DFT results

## amorphous SiO2 with 2.1 OSiMe3 and 2.1 OH per nm², surface Si atom (bonded to O and 2 C, and to O of the adsorbate; 1.5 Å below the adsorbate-free surface's top heavy atom) beside reacted 2,2,6,6-tetramethyl-3,5-heptanedione (enol) (turned into C12H23O2 (with CH3 from the slab, on Si)), coverage 0.69 per nm²
r2SCAN+rVV10 results
remark: one small patch, and a learned potential made the glass; the surface is metastable, as it has a lower form; other products may be lower
length of the Si–O bond: 1.65 Å
smallest bond length d(Si–C): 1.85 Å
largest bond length d(Si–C): 1.86 Å
substrate–adsorbate bond distance d(Si–O): 1.65 Å

## polar orthorhombic HfO2 [Pca21], Si dopant on a Hf site, q = -2, point group C1
RPBE at r2SCAN's lattice results
smallest bond length r(Si–O) at the defect centre: 1.776 Å